SrZrP2 (No. 166)
functional: HSE06
total magnetic moment per atom: 0.00 μB/atom

CaNdAl3O7 (No. 35)
functional: r2SCAN
remark: 4f moments left out
total magnetic moment per atom: 0.00 μB/atom

Li2MnV(PO4)2F2 (No. 2)
functional: r2SCAN+U
total magnetic moment per atom: 0.00 μB/atom

CuMnBr4 (No. 82)
functional: r2SCAN
total magnetic moment per atom: 0.67 μB/atom

B2 ScCu (Pm-3m)
functional: r2SCAN+rVV10
total magnetic moment per atom: 0.00 μB/atom

RbBa2Bi2O7 (No. 139)
functional: r2SCAN
total magnetic moment per atom: 0.00 μB/atom

Ni2Zn2Ge (No. 164)
functional: PBEsol
total magnetic moment per atom: 0.00 μB/atom

AgInS2 (Pna21)
functional: HSE06
total magnetic moment per atom: 0.00 μB/atom

ErCdGa (No. 189)
functional: r2SCAN
remark: 4f moments left out
total magnetic moment per atom: 0.00 μB/atom

NaNb2O4(AsO4) (No. 14)
functional: r2SCAN
total magnetic moment per atom: 0.00 μB/atom

SrZn5 (P6/mmm)
functional: r2SCAN
total magnetic moment per atom: 0.00 μB/atom

AgInSeS (No. 24)
functional: HSE06
total magnetic moment per atom: 0.00 μB/atom

Ag2InAlO4 (No. 164)
functional: HSE06
total magnetic moment per atom: 0.00 μB/atom

PdV2O6 (C2/c)
functional: r2SCAN+U
total magnetic moment per atom: 0.00 μB/atom

Na2Ni7O14 (No. 2)
functional: r2SCANh
total magnetic moment per atom: 0.00 μB/atom

Tl2PbZrSe4 (C2/c)
functional: r2SCAN+rVV10
total magnetic moment per atom: 0.00 μB/atom

MnPd19 (No. 123)
functional: r2SCAN
total magnetic moment per atom: 0.58 μB/atom

Zr3TaFe8 (No. 160)
functional: r2SCAN
total magnetic moment per atom: 1.22 μB/atom

Pd12Cu6Te (R-3)
functional: r2SCAN
total magnetic moment per atom: 0.00 μB/atom

Sc3Te2S2 (No. 12)
functional: r2SCAN
total magnetic moment per atom: 0.00 μB/atom

ScHf2NbCo8 (No. 160)
functional: PBEsol
total magnetic moment per atom: 0.00 μB/atom

La6Ir3Sn (No. 11)
functional: r2SCAN
total magnetic moment per atom: 0.00 μB/atom

diamond-cubic Ge (Fd-3m)
functional: HSE06
total magnetic moment per atom: 0.00 μB/atom

Ce3Os (Pnma)
functional: r2SCAN
total magnetic moment per atom: 0.88 μB/atom

CuZnScTe3 (C2/m)
functional: r2SCAN
total magnetic moment per atom: 0.00 μB/atom

YMg2Au3 (No. 164)
functional: r2SCAN
total magnetic moment per atom: 0.00 μB/atom

GaSb (I4/mmm)
functional: r2SCAN
total magnetic moment per atom: 0.00 μB/atom

CsSbTeO6 (No. 74)
functional: r2SCAN
total magnetic moment per atom: 0.00 μB/atom

PbSnTe2 (No. 166)
functional: r2SCAN
total magnetic moment per atom: 0.00 μB/atom

Mg2CdZn2Te5 (No. 5)
functional: r2SCAN
total magnetic moment per atom: 0.00 μB/atom

Y2Sc2Ga2O (No. 139)
functional: r2SCAN
total magnetic moment per atom: 0.00 μB/atom

NaCl-type dysprosium bismuthide
functional: r2SCAN
remark: 4f moments left out
total magnetic moment per atom: 0.00 μB/atom